We ran r²SCAN+D3(BJ) on Cu$_3$SnO$_4$ (copper tin oxide) (I4mm, No. 107) and found that its electronic DOS in a window of about ±0.4 eV centered on the Fermi energy is 0.381 states/eV per atom, its spin polarization P close to the Fermi level is -6.53 % and its largest local spin magnetic moment μ$_{spin}$ is 0.603 Bohr magnetons.

We ran LDA on V$_{\mathrm{As}}^{0}$ in MgNi$_4$As$_2$ (magnesium nickel arsenide) (P4$_2$/mnm, No. 136) (supercell size: 28 atoms) and found that its electronic DOS in a window of about ±0.4 eV centered on the Fermi energy is 0.627 states/eV per atom.

When O$_{\mathrm{i}}^{0}$ in Pd$_3$Se$_8$ (palladium selenide) (R$\bar{3}$, No. 148) (44-site supercell, all Δμ = 0 relative to the elemental phases) is calculated with r²SCAN+rVV10 (remark: doubtful: it includes the strain energy of another functional's geometry), the E$_f$ is -0.2 eV.

When BaCuPS$_4$ (I$\bar{4}$, No. 82) is calculated with AM05 (remark: doubtful), the hole effective mass (harmonic mean over directions) is 2.612 m0.

When a neutral Nb-site vacancy (V<sub>Nb</sub>) (site 2 of 2) in InNb<sub>4</sub>SiC<sub>2</sub> (P-6m2) (32-atom supercell, referenced to the pure elements) is calculated with HSE06 (remark: doubtful: it includes the strain energy of another functional's geometry), the E$_f$ is 3.6 eV.

We ran LDA on Pd6CuGa (P4/mmm) and found that its electronic DOS in a window of about ±0.4 eV centered on the Fermi energy is 0.913 states/eV per atom.

When the (010) facet of Y-Ir compound Y$_3$Ir (Pnma, No. 62) (d$_{slab}$ = 9.2 Å) is calculated with PET-OMat-S (machine-learned potential), the surface energy is 0.7 J/m2.

We ran r2SCAN on a neutral Mg vacancy (site 2 of 5) in CaMg14Hf (P4/mmm) (32-atom cell) and found that its mean outward relaxation of the nearest neighbours around the defect is -0.036 Å and its largest displacement of a host atom is 0.093 Å.